DFT results

r²SCAN, against HSE06's band edges gives substitutional lead on the bismuth site in Bi2SiO5 in Cmc21 an E_C − E_D of 3.05 eV, a trap depth of the deepest defect level, relative to the nearest band edge of 1.09 eV and an E_A − E_V of 1.09 eV.